silicon dangling bond with two Si neighbors and one O neighbor, near the interface between Si(001) and Al2O3, 0.6 Å into the Si from interface 2, the lower (001) face of Si against Al2O3, total charge 0, reaction: Si-F + H2O → Si-OH + HF by HSE06 (remark: one path at one site in one model; an end point may not be fully relaxed; not checked against measurements) -> forward activation energy 1.97 eV
CH3N(CH3)CH2C(CH3)O on Al-terminated Ni2Al3(10-11) by detailed balance with unit sticking on RPBE//rev-vdW-DF2 (remark: the same calculation in rev-vdW-DF2 missed its lab check on binding energies) -> log10 of the thermal desorption rate constant k_des in s⁻¹ at 200 °C 2.8, log10 of the thermal desorption rate constant k_des in s⁻¹ at 300 °C 5.8, log10 of the thermal desorption rate constant k_des in s⁻¹ at 400 °C 7.9
bare Si(100), with buckled dimers (p(2×2)), one impact of a neutral 50 eV Xe atom, incident along the normal, on a line that passes 1.79 Å from Si at the top and 0.84 Å from Si 1.4 Å below the top, slab at 0 K by r2SCAN molecular dynamics (remark: one trajectory, not a mean) -> kinetic energy of the retained atoms at the end of the 1051 fs run 6.02 eV, net potential energy gained by the end of the 1051 fs simulation 13.35 eV, E_diss (damping into the surrounding solid, end of the 1051 fs run) 30.75 eV
β-Ga2O3, F atom occupying an O lattice site neighboring a Mg atom occupying a Ga lattice site, charge 0, on the O site with 3 Ga at 1.84 to 1.94 Å and the Ga site with 6 O at 1.94 to 2.07 Å, atom: F with 2 Ga at 1.91 to 2.17 Å and 1 Mg at 2.11 Å, part of the defect by r2SCAN ΔSCF (remark: such values missed their lab check, which had only other elements) -> F 1s binding energy minus that of fluorine substituting for oxygen in charge state +1 -0.28 eV, initial-state term of ΔE_B(F 1s) (reference: F on the O site, defect charge +1) -0.49 eV, final-state contribution to the F 1s core-level shift relative to F on the O site in charge state +1 0.21 eV